First-principles data

1. Mo3PtB4 (Pmmm, #47): optB86b-vdW DOS within ~0.2 eV of EF 0.485 states/eV per atom
2. chalcopyrite CuBSe2 (I-42d): r2SCAN formation energy per atom -0.19 eV per atom
3. MnCuZn6 (P4/mmm, #123), +1% biaxial strain in the (001) plane: LDA net spin moment 0.36 μB/atom
4. CeBiTe (P4/nmm, #129): PBEsol mean atomic volume 29.7 Å³/atom
5. Mn2N (P-31m, #162), spins 120° order: AM05 largest atomic spin magnetic moment 1.540 μ_B; vs expt.: Mn2N (ξ-Fe2N type, Pbcn): ordered moment = 1.4 μB (for Mn, 230 K, neutron diffraction)
6. Hf4S4Se3Te (P3m1): rev-vdW-DF2 formation energy per atom -1.46 eV per atom
7. LaCoGe6 (P4/mmm, #123): r2SCAN formation energy per atom -0.08 eV per atom
8. Mo5Ge3 (I4/mcm, #140), at 4 GPa: PBEsol mean atomic volume 14.6 Å³/atom
9. Sn3VS2Se6 (P3m1, #156): HSE06 calculated band gap Eg 0.00 eV
10. MoCoCu2 (P4/mmm, #123): PBEsol formation energy per atom 0.34 eV per atom
11. Cu2Ag7 (P-31m, #162), at 12 GPa: r2SCAN+D4 mean atomic volume 14.6 Å³/atom
12. In5CN4 (I4/m, #87), +1.5% biaxial strain in the (110) plane: GFN1-xTB (tight binding) mean atomic volume 14.7 Å³/atom
13. HfMo3Cr2N6 (P3m1): MACE-MPA-0 (machine-learned potential) Voigt–Reuss–Hill shear modulus 147.9 GPa, Young's modulus E in the Hill approximation 386.2 GPa, single-crystal elastic constant C11 484.4 GPa, single-crystal elastic constant C12 200.4 GPa, single-crystal elastic constant C13 257.3 GPa, single-crystal elastic constant C33 621.4 GPa
14. TaSiC2 (Pmm2, #25): rev-vdW-DF2 DOS within ~0.2 eV of EF 0.342 states/eV per atom
15. CaLaFe4Ge4 (P4/mmm, #123): HSE06 (remark: doubtful: the cell isn't fully relaxed) mean atomic volume 19.1 Å³/atom
16. ZrNb2Mn (P4/mmm, #123): PBEsol calculated band gap Eg 0.00 eV